wurtzite gallium nitride, nearest-neighbor V(N)–In(Ga) pair, charge +2, spin 1/2, about Cs symmetry, nucleus: Ga with 4 N at 1.94 to 1.95 Å, 3.29 Å from the atom with the most spin, mean of 2 alike by DD-PBE0 on HSE06 geometries (remark: the sign means little, as η is near 1) => CQ(⁶⁹Ga) 5.34 MHz